Q: What does GGA-PBEsol give for Sn substituting for Si in Mg2YSi2 (space group P2/m) (1 in 12)?
A: The density of states within about 0.4 eV of the Fermi level is 0.350 states/eV per atom.

Task: estimate the rev-vdW-DF2 result for the (010) Sr2Ag surface (space group C2/m) (slab thickness = 8.6 Å).
Answer: computed band gap 0.0 eV

Task: estimate the OFR2 result for the neutral arsenic self-interstitial in Sc4As3S (space group Cmmm) (supercell size: 32 atoms).
Answer: density of states within about 0.4 eV of the Fermi level 0.251 states/eV per atom

Task: estimate the HSEsol result for a substitutional oxygen impurity at the nitrogen site (site 4 of 5) in HfZr6C2N5 (space group Imm2) (sublattice concentration 1/10).
Answer: density of states within about 0.4 eV of the Fermi level 0.223 states/eV per atom

Task: estimate the HSE result for a neutral cesium-on-gold antisite defect in CsAuTe (space group Pmma) (24-atom simulation cell, with respect to the elemental phases).
Answer: formation energy -0.2 eV

Task: estimate the DFT-LDA result for a neutral vanadium-on-molybdenum antisite defect in V2Mo (space group Fd-3m) (supercell size: 24 atoms).
Answer: density of states within about 0.4 eV of the Fermi level 0.823 states/eV per atom

Task: estimate the BLYP result for a substitutional titanium impurity at the vanadium site (site 2 of 2) in V2WMoSi8 (space group P2/m) (sublattice concentration 1/4).
Answer: density of states within about 0.4 eV of the Fermi level 0.327 states/eV per atom

Q: What does r²SCAN give for the (100) Ca4GeS5 surface (space group I4) (slab thickness = 13.3 Å)?
A: The electron affinity is 2.0 eV.

Q: What does rSCAN give for the neutral copper interstitial in PbB2O3F2 (space group P31m) (supercell size: 24 atoms)?
A: The net spin moment of the cell is 1 μB and the largest spin moment on one atom is 0.296 μB.

Q: What does r²SCAN give for Zn5SeTe4 (space group I-4)?
A: The volume is 27 Å³ per atom.

Q: What does r²SCAN give for the (001) surface of Ti3MoPt (space group Cmcm) (8.8 Å film)?
A: The surface energy is 2.3 J/m².

Q: What does HSE give for the (100) BaIrPdIn2 surface (space group P4/nmm) (slab thickness = 4.7 Å)?
A: The computed band gap is 0.0 eV.

Task: estimate the r²SCAN result for the (100) PdTl2Br2Cl4 surface (space group I4/mmm) (slab thickness = 6.9 Å).
Answer: ionization energy 7.3 eV

Q: What does r2SCAN+rVV10 give for a substitutional yttrium impurity at the tungsten site (6-fold site) in triclinic La2W2O9 (sublattice concentration 1/4)?
A: The net spin moment of the cell is 3 μB and the largest spin moment on one atom is 0.722 μB.

Q: What does GGA-PBEsol give for Au3Sn4 (space group C2/m)?
A: The density of states within about 0.2 eV of the Fermi level is 0.379 states/eV per atom, the shear modulus (Hill average) is 17.37 GPa, the Young's modulus (Hill average) is 48.74 GPa, the Poisson's ratio (Hill average) is 0.403, the longitudinal speed of sound in a polycrystal is 3.156 km/s and the transverse speed of sound in a polycrystal is 1.272 km/s.

Q: What does GGA-PBEsol give for the (100) ZnIn2SnSb4 surface (space group I-42m) (slab thickness = 16.0 Å)?
A: The surface energy is 0.7 J/m².

Task: estimate the GGA-PBEsol result for the (11-20) FrCrSe2 surface (space group R-3m) (slab thickness = 5.8 Å).
Answer: largest spin moment on one atom 3.023 μB

Q: What does GGA-PBEsol give for the (111) Co3Ni surface (space group Pm-3m) (slab thickness = 8.0 Å) (remark: doubtful)?
A: The spin polarisation near the Fermi level is -75.03 %.

Task: estimate the r²SCAN result for Ca2Pt3Cu (space group R-3m).
Answer: density of states within about 0.4 eV of the Fermi level 0.470 states/eV per atom

Task: estimate the r²SCAN result for a sheet of Ga2Se3 (digallium triselenide) (space group C2/m) (number of layers: 1).
Answer: hole mass (harmonic mean over directions) 0.384 m_e

Q: What does r²SCAN give for a (101) film of Pt3Ga (≈9-Å-thick layer)?
A: The density of states within about 0.2 eV of the Fermi level is 0.678 states/eV per atom.

Q: What does HSE give for Ru3CoNi2 (space group Cm)?
A: The computed band gap is 0.0 eV.

Task: estimate the GGA-PBEsol result for a neutral Cd-on-Zn antisite (site 3 of 6) in CdZn6Se7 (space group R3m) (42-atom cell, from the pure elements).
Answer: formation energy 0.3 eV

Q: What does GGA-PBEsol give for Ag3MnP2O8 (space group P-1)?
A: The computed widest gap near the Fermi level is 0.793 eV and the computed gap between filled and empty levels is 0.793 eV.

Q: What does r²SCAN give for the (010) surface of PtNiCu6 (space group C2/m) (7.3 Å film)?
A: The computed band gap is 0.0 eV.

Task: estimate the r²SCAN result for a substitutional potassium impurity at the barium site in Ba2HfTaO6 (space group Fm-3m) (sublattice concentration 1/8).
Answer: density of states within about 0.4 eV of the Fermi level 0.170 states/eV per atom

Q: What does HSE give for the (100) Zr2Co2Sn surface (space group P4/mbm) (slab thickness = 7.1 Å) (remark: doubtful: it includes the strain energy of another functional's geometry)?
A: The surface energy is 1.9 J/m².

Task: estimate the PET-OMAD-S (machine-learned potential) result for Pd5Se4 (space group P2_1/c) (remark: without LO-TO splitting).
Answer: highest zone-center phonon 243 cm⁻¹

Task: estimate the r²SCAN result for the (11-20) VCoSi surface (space group P6_3mc) (slab thickness = 7.7 Å).
Answer: mean distance to the nearest neighbour 2.259 Å, distance between the film's outermost nuclei 6.008 Å and shortest distance between two atoms 2.226 Å

Q: What does r²SCAN give for KFeF3 (potassium iron trifluoride) (space group Pm-3m)?
A: The spin polarisation near the Fermi level is -100 % and the largest spin moment on one atom is 3.598 μB.
In experiments on KFeF3 (Pm-3m), the ordered moment is 4.4 μB (perovskite, for Fe, neutron diffraction).

Q: What does r²SCAN give for a substitutional silver impurity at the platinum site in RuPtNi2Al4 (space group P4/mmm) (sublattice concentration 1/4)?
A: The density of states within about 0.4 eV of the Fermi level is 0.380 states/eV per atom.

Q: What does PET-MAD-S 1.6 (machine-learned potential) give for a neutral nitrogen vacancy (next to 3 Hf and 3 Zr) in Hf3ZrC3N (space group Cm) (48-atom simulation cell, with respect to the elemental phases)?
A: The formation energy is 3.6 eV.